DFT results

Within r2SCAN molecular dynamics, the recoil ejection of SiF from the surface of dimerized Si(100) (2×1) with a single F chemisorbed on every dimer atom (kick 25° from the outward normal at a random open azimuth to the group SiF as a whole, which has 3 Si-Si bonds to the surface and whose Si lies 1.51 Å below the highest atom, 1.18 nm² cell at 0 K, one trajectory after a recoil of 8.762 eV) is found to have a displacement of the most displaced slab atom as the departing SiF clears the surface of 1.48 Å.
The recoil ejection of SiF3 from the surface of dimerized Si₀.₅Ge₀.₅(100) (2×1) precovered with one H per dimer atom and loaded with an additional 3.3 HF per nm² (single trajectory, recoil energy 4.517 eV, whole SiF₃ group kicked along the outward surface normal, 1 Si–Ge bond to the surface, group's Si atom 1.40 Å below the topmost atom, 1.22 nm² cell, 0 K) was studied in r2SCAN molecular dynamics, where its displacement of the most displaced slab atom as the departing SiF₃ clears the surface equals 0.82 Å.
The recoil ejection of HfF from the surface of initially bare monoclinic HfO2(-111), then modified (O replaced by 2 F: 5.3 per nm²) (kick along the outward normal to the group HfF as a whole, which has 3 Hf-O and 4 Hf-F bonds to the surface and whose Hf lies 1.86 Å below the highest atom, 1.31 nm² cell at 0 K, one trajectory after a recoil of 20.54 eV) was studied in r2SCAN molecular dynamics (remark: may be off, as the trajectory didn't conserve energy well), where its displacement of the most displaced slab atom as the departing HfF₃O clears the surface equals 1.53 Å.
The recoil ejection of SH from the surface of Ge(100)-(2×1), with one SH and one H on each dimer, and every SH on the same side of the row (single trajectory, recoil energy 3.325 eV, whole SH group kicked along the outward surface normal, 1 S–Ge bond to the surface, group's S atom 0.23 Å below the topmost atom, 1.28 nm² cell, 0 K) was studied in r2SCAN molecular dynamics, where its displacement of the most displaced slab atom as the departing SH clears the surface equals 0.54 Å.
Within r2SCAN molecular dynamics, the recoil ejection of AlF from the surface of fluorinated α-Al2O3(0001), with 5.1 terminal F and 5.1 bridging F per nm² (kick along the outward normal to the group AlF as a whole, which has 2 Al-O and 1 Al-F bonds to the surface and whose Al lies 1.61 Å below the highest atom, 1.37 nm² cell at 0 K, one trajectory after a recoil of 14.15 eV) is found to have a displacement of the most displaced slab atom as the departing AlF clears the surface of 0.40 Å.
The recoil ejection of H3O from the surface of α-quartz SiO2(0001) with 9.7 geminal silanols per nm², then modified (added HCl: 4.2 per nm²) (kick along the outward normal to the group H3O as a whole, which has no covalent bonds to the surface and whose O is outermost, 1.44 nm² cell at 0 K, one trajectory after a recoil of 7.099 eV) was studied in r2SCAN molecular dynamics, where its displacement of the most displaced slab atom as the departing H₃O clears the surface equals 0.14 Å.